Calculated properties

Calculations on a surface Al atom (bonded to 6 Ru and 3 Al, and to Ti of the adsorbate; level with the adsorbate-free surface's top heavy atom) beside intact adsorbed Ti(NMe2)4 on bare (110) face of RuAl (coverage 1.00 per nm²) with r2SCAN+rVV10 yield a minimum bond distance r_min(Al–Ru) of 2.57 angstrom, a maximum Al–Ru bond length of 2.64 angstrom, a smallest bonded Al–Al distance of 2.89 angstrom, a maximum bond distance r_max(Al–Al) of 2.98 angstrom and an Al(surface)-Ti(adsorbate) bond distance of 3.01 angstrom.